First-principles data

monoclinic InHf2 (#11) by r²SCAN => mean atomic volume 22 Å³/atom